r2SCAN+rVV10 gives the reaction O-[C3H9Si]* + HfCl4 → O-HfCl3* + [C3H9Si]Cl at a full inhibitor layer of (dimethylamino)trimethylsilane (bound by SiMe3(NMe2) + H* → SiC3H9* + C2H7N; 3.1 per nm²) on hydroxylated monoclinic HfO2(-111), with 2.3 terminal OH and 2.3 bridging OH per nm² (1.31 nm² cell) (remark: not checked against measurements; a higher saddle may lie on the way) an ETS relative to the separated reactants of 2.02 eV and an activation energy Ea referenced to the adsorbed state of 2.36 eV. rev-vdW-DF2//r2SCAN+rVV10 predicts that the reaction [C2H3O2]* + Hf(OiPr)4 → OiPr* + [C2H3O2]Hf(OiPr)3* (Hf(OiPr)4 = tetraisopropoxohafnium) at a full inhibitor layer of acetic acid (bound by AcOH → C2H3O2* + ½ H2; 6.7 per nm²) on clean Cu(111) (A = 1.48 nm² per cell) (remark: not checked against measurements; a lower path may exist) has an ETS relative to the separated reactants of 2.35 eV and an activation energy Ea referenced to the adsorbed state of 3.02 eV. rev-vdW-DF2//r2SCAN+rVV10 gives the reaction Mo(PhEt)2 → C16H19Mo* + H* (by C-H scission; Mo(PhEt)2 = bis(ethylbenzene)molybdenum) at a full inhibitor layer of butanethiol (bound by BuSH → C4H9S* + ½ H2; 6.1 per nm²) on clean W(110) (A = 1.48 nm² per cell) (remark: not checked against measurements; a structure isn't fully relaxed; from a constrained structure, not a true saddle; the inhibitors move aside, over an unknown barrier) an ETS relative to the separated reactants of 6.11 eV, an activation energy Ea referenced to the adsorbed state of 6.59 eV and a change in transition-state energy due to the inhibitor (inhibited − uninhibited, most favorable site on each) of 9.36 eV. optB88-vdW//r2SCAN+rVV10 gives the reaction [C6H6N]* + HfCp2Me2 → Me* + [C6H6N]Hf(C5H5)2Me* (HfCp2Me2 = bis(cyclopentadienyl)dimethylhafnium) at a full inhibitor layer of aniline (bound by aniline → C6H6N* + ½ H2; 1.9 per nm²), less one molecule per cell, on bare Ru(0001) (1.57 nm² cell) (remark: not checked against measurements; from a constrained structure, not a true saddle) an ETS relative to the separated reactants of -0.72 eV and an activation energy Ea referenced to the adsorbed state of 0.54 eV. rev-vdW-DF2//r2SCAN+rVV10 gives the reaction Mo(CO)6 → Mo(CO)5* + CO* at a full inhibitor layer of butyltrihydroxysilane (bound by Si(nBu)(OH)3 → SiC4H11O3* + ½ H2; 5.6 per nm²), less one molecule per cell, on bare TiN(100) (1.78 nm² cell) (remark: not checked against measurements; a surface atom is drawn up, over an unknown barrier; from a constrained structure, not a true saddle; its electronic state is in doubt) an ETS relative to the separated reactants of 6.12 eV, an activation energy Ea referenced to the adsorbed state of 6.62 eV and a change in transition-state energy due to the inhibitor (inhibited − uninhibited, most favorable site on each) of 6.69 eV.